DFT results

Formula; Case; Functional; Remark; Mean bond length of O bound to 3 cations (at the polarization's positive face) [Å]; Mean Bader charge of O bound to 3 cations (at the polarization's positive face) [e]; Mean bond length of O bound to 4 cations (at the polarization's positive face) [Å]; Mean Bader charge of O bound to 4 cations (at the polarization's positive face) [e]
free-standing HfO2 slab (parent phase: polar orthorhombic Pca21, orientation: (111), cation layers: 3); polar along c, each face carrying 4 × 2 F in place of 4 O per 45 Å²; r2SCAN+rVV10; "not checked against measurements; it may have no barrier to the lower form; only metastable"; 2.05; -1.25; 2.19; -1.33